formula; system; method; remark; iron 2p3/2 core-electron binding energy shift (ΔCEBE) from Fe bonded to 5 C in gaseous Fe(CO)5 [eV]; screening term in ΔEB(Fe 2p3/2) relative to Fe bound to 5 C in Fe(CO)5(g) [eV]
(0001) face of beta-Si3N4 bearing 6.0 NH2 and 6.0 NH species per square nanometre; "Fe atom (in C4FeO4; bonded to 4 C, and to N of the surface) of the adsorbed product of the step Fe(CO)5 → Fe(CO)4* + CO, 0.67 nm⁻² coverage"; r2SCAN ΔSCF on r2SCAN+rVV10 geometries; "not checked against measurements; the product may have lower forms; less sure, as electrons probably drifted into a level that the hole pulls down; less sure for a transition metal in a compound"; -3.06; -1.02